Calculated properties

| compound | case | theory | minimum adsorbate–surface C–Mo distance [angstrom] | minimum adsorbate–surface O–Mo distance [angstrom] | C–H bond length in the adsorbate [angstrom] | C–O bond length in the adsorbate [angstrom] |
|---|---|---|---|---|---|---|
| HCO(ads) on (CH₃)₃CN-precovered Mo(110) with a (CH₃)₃CN areal density of 1.7 × 10^14 cm⁻² | surface cell area 1.75 nm² | rev-vdW-DF2 | 2.14 | 2.07 | 1.10 | 1.44 |